Simulation summary

When a neutral vacancy on the Zn sublattice (next to 1 Se and 3 Te) in CdZn2Se2Te (#156) (pure-element reservoirs, 24-atom supercell) is calculated with PET-OMAD-S (machine-learned potential), the formation energy is 2.3 eV.
When Ca2Cu3Ge (10-10) (#194) (13.8 Å thick layer) is calculated with r2SCAN, the density of states within about 0.2 eV of the Fermi level is 0.484 states/eV per atom.
We ran r2SCAN on Cs2CuBrCl6 (100) (#139) (11.2 Å thick layer) and found that its mean distance to the nearest neighbour is 2.547 Å, its distance between the film's outermost nuclei is 10.63 Å and its shortest distance between two atoms is 2.181 Å.
When CaPbMo2O8 (#82) is calculated with AM05 (remark: doubtful: it includes the strain energy of another functional's geometry), the formation energy is -2.1 eV/atom.
When AuCu3-type UIr3 (111) (6.9 Å thick layer) is calculated with HSE06, the density of states within about 0.2 eV of the Fermi level is 0.671 states/eV per atom.
When a neutral Hf vacancy (site 2 of 5) in Hf8C3N3 (P-1) (28-atom cell, from the pure elements) is calculated with r2SCAN, the formation energy is 3.2 eV.
When a neutral H interstitial in SrPtO3 (#63) (pure-element reservoirs, 30-atom supercell) is calculated with LDA (remark: doubtful: it includes the strain energy of another functional's geometry), the formation energy is 0.1 eV.
We ran BEEF-vdW on a film, in (10-11) orientation, of Sr4In2Ga (roughly 14 angstroms thick, using the ordered phase's crystallographic axes, outermost strontium atoms replaced by lanthanum) and found that its density of states within about 0.2 eV of the Fermi level is 0.928 states/eV per atom.
We ran PBEsol on Pd3Ga (#194) and found that its density of states within about 0.4 eV of the Fermi level is 0.793 states/eV per atom, its shear modulus (Hill average) is 14.14 GPa, its Young's modulus (Hill average) is 41.39 GPa, its elastic constant C11 is 221.3 GPa, its elastic constant C12 is 184.1 GPa and its elastic constant C13 is 148.2 GPa.
When a film, in (110) orientation, of TaNbWMo (about 9 Å thick, with ruthenium in place of the outermost molybdenum) is calculated with r2SCAN, the density of states within about 0.2 eV of the Fermi level is 0.769 states/eV per atom.
We ran HSE06 on Sr2HgGe (110) (#225) (8.2 Å thick layer) and found that its calculated band gap is 0.0 eV.
We ran PBEsol on Bi substituting for Se (next to 3 Ga) in a sheet of GaAlSe2 (12.5% Bi) (remark: doubtful) and found that its work function is 4.9 eV.
We ran r2SCAN on the (100) surface of V5Mo7 (C2/m) (19.4 Å film) and found that its density of states within about 0.2 eV of the Fermi level is 0.703 states/eV per atom.
We ran PBEsol on CsCo3O6 (#12) and found that its magnetic moment is 0.2 μB/atom.
When Sr3Al2SnGe (#44) is calculated with v2-sregTM, the calculated band gap is 0.0 eV.
When Fe substituting for Ni in cubic rubidium nickel fluoride (1 in every 6 substituted) is calculated with r2SCAN (remark: doubtful: the run may have ended in a false, metastable or unconverged electronic or spin state), the mean distance from the doped site to its 6 nearest neighbours is 2.068 Å.